decomposition of surface-bound AlH$_{2}$I to surface-bound AlH$_{2}$ and iodine adatom on Cu(111) by rev-vdW-DF2 → d$_{TS}$(Al-I), breaking bond 3.70 angstrom, modulus of the imaginary harmonic frequency of the transition structure on a rigid slab 42 cm^-1, net charge on the adsorbate at the saddle point (Bader partitioning) 0.35 e, ΔZPE‡ (forward) -0.02 eV